Calculated properties

Task: estimate the PBEsol result for Co1 Na2 Ni1 O4 (#164) (-1.6% biaxial strain in the (0001) plane).
Answer: length of lattice vector a 2.868 Å, lattice constant c 10.50 Å, ρ_calc 5.056 g/cm³, average nearest-neighbor distance 2.029 Å, d_min(O–first shell) 1.918 Å and longest O bond length in the first coordination shell 1.944 Å

Task: estimate the PW91 result for Hf1 In2 Mn1 Si2 (#164).
Answer: density of electronic states g(E) within roughly 0.2 eV on either side of the Fermi level 0.654 states/eV per atom, spin polarisation of the electronic states near the Fermi level -30.80 % and maximum local spin moment 3.325 μB